DFT results

Calculations on a surface O atom (bonded to H and Si, and to Ni of the adsorbate; 0.1 Å below the adsorbate-free surface's top heavy atom) beside the adsorbed product of the step O-H* + Ni(acac)2 → O-Ni(acac)* + Hacac on α-cristobalite SiO2(101) surface with 4.9 single silanol groups per nm² (adsorbed at an areal density of 0.61/nm²) with HSE06 ΔSCF on r2SCAN+rVV10 geometries (remark: its lab check passed, but had no case like this; the product may have lower forms) yield a core-level O 1s binding energy (from the vacuum level of the adsorbate-free surface, calibrated to one measured line) of 539.36 eV and a core-level O 1s binding-energy shift (relative to the substrate's own line) of 1.41 eV.
With HSE06 ΔSCF on r2SCAN+rVV10 geometries, we obtain for an O atom (bonded to C, and to Hf of the surface) of intact adsorbed HCOOH on Cl-covered m-HfO2(-111) surface with 2.3 nm⁻² terminal and 6.9 nm⁻² bridging Cl (adsorbed at an areal density of 0.76/nm²) (remark: its lab check passed, but had no case like this) a core-level O 1s binding energy (from the vacuum level of the adsorbate-free surface, calibrated to one measured line) of 538.96 eV and a core-level O 1s binding-energy shift (relative to the substrate's own line) of 1.91 eV.